Simulation summary

HSE06 on r2SCAN geometries gives an In atom (bonded to 5 O; 2.75 Å from the defect) at interstitial H (charge +1; as a hydroxyl; nearest metals Zn at 2.5 Å, Zn at 2.6 Å, Zn at 2.6 Å, In at 2.7 Å and In at 3.2 Å) in amorphous InGaZnO4 of low density (5.24 g/cm³) (remark: such values missed their lab check, which had only other elements; a learned potential made the glass; includes a lasting rearrangement of the glass) a quadrupole coupling constant C_Q of ¹¹⁵In of 252 MHz.